Computed values

HISS predicts that an O vacancy plus added H and F near the interface between amorphous Al2O3 and the amorphous SiO2 beneath it (0.6 Å deep in a-Al2O3, measured from interface 1) (remark: one site in one model; shallow levels aren't counted; includes a wider rearrangement of the stack) has a stable charge with the Fermi level at the VBM of amorphous Al2O3 of 2 e and a stable charge with the Fermi level at the CBM of amorphous Al2O3 of 0.00 e.